First-principles data

We ran r2SCAN + harmonic transition-state theory on near-interface V_O, SiO2 on Si-strained Si0.75Ge0.25(001) (5.7 Å into the amorphous SiO2 from interface 1, total charge 0, reaction: Si-Si + HF → Si-F + H-Si) (remark: one path at one site in one model; only H's modes are counted; no tunnelling; not checked against measurements) and found that its kinetic isotope effect on the reverse rate, hydrogen over deuterium (at 125 °C) is 2.7 and its kinetic isotope effect on the reverse rate, hydrogen over deuterium (at 400 °C) is 1.9.